{"formula": "monoclinic NiNaO2", "xc": "HSE06", "total magnetic moment per atom [μB per atom]": 0.2}
{"formula": "InVSe4", "sg": "P2/m", "case": "sheet, 1 layer", "xc": "PBE", "total magnetic moment per atom [μB per atom]": 0.1}
{"formula": "EuAg5", "sg": "P6/mmm", "xc": "PBEsol", "total magnetic moment per atom [μB per atom]": 1.2}
{"formula": "PaBr4(101) surface", "sg": "I41/amd", "case": "film thickness 5.9 Å", "xc": "HSEsol", "total magnetic moment per atom [μB per atom]": 0.2}
{"formula": "MnCo", "sg": "Pm-3m", "case": "(110) surface, 9.9 Å film", "xc": "PBEsol", "total magnetic moment per atom [μB per atom]": 2.0}
{"formula": "inverse Heusler AlCoMn2", "sg": "F-43m", "xc": "SCAN", "total magnetic moment per atom [μB per atom]": 2.0, "measured": "saturation moment per atom 0.5 μB (inverse Heusler)"}
{"formula": "NiClI", "sg": "R3m", "case": "sheet, 1 layer", "xc": "r2SCAN+rVV10", "total magnetic moment per atom [μB per atom]": 0.7}
{"formula": "AgCrTe2", "sg": "P-3m1", "case": "(11-20) surface, 8.3 Å film", "xc": "AM05", "total magnetic moment per atom [μB per atom]": 0.8}
{"formula": "In2Ni4ReMn", "sg": "P4/mmm", "xc": "PBE", "total magnetic moment per atom [μB per atom]": 0.6}
{"formula": "PtNi", "case": "(110)-oriented film, around 12 Å thick, {100} surface in the parent cubic setting", "xc": "PBEsol", "total magnetic moment per atom [μB per atom]": 0.6}
{"formula": "PtCo2Ir(100) surface", "sg": "I-4m2", "case": "film thickness 7.3 Å", "xc": "PBE", "total magnetic moment per atom [μB per atom]": 1.1}
{"formula": "Fe2CoNi", "sg": "P4/mmm", "xc": "PBEsol", "total magnetic moment per atom [μB per atom]": 2.0}
{"formula": "ordered VOCl0.5Br0.5", "sg": "Pmm2", "xc": "LDA", "total magnetic moment per atom [μB per atom]": 0.7}
{"formula": "PtSi", "case": "(010)-oriented film, ~7 Å thick, outermost Pt replaced by Ti", "xc": "LDA", "total magnetic moment per atom [μB per atom]": 0.0}
{"formula": "VPBr", "sg": "P63mc", "case": "sheet, 4 layers", "xc": "LDA", "total magnetic moment per atom [μB per atom]": 0.0}
{"formula": "Sr2VO4", "case": "(001) film, about 13 Å thick, with Pb for the outermost Sr", "xc": "HSE06", "total magnetic moment per atom [μB per atom]": 0.1}